First-principles data

| crystal | symmetry | functional | calculated bandgap energy [eV] |
|---|---|---|---|
| ordered Hf$_{0.75}$Zr$_{2.25}$O | R32, no. 155 | DFT-r2SCAN | 0.00 |